tetragonal LaPt₂Si₂ (lanthanum platinum silicide) in I4/mmm, No. 139 by GGA-PBEsol -> ρλ along the c-axis 9.940 10⁻¹⁶ Ω m²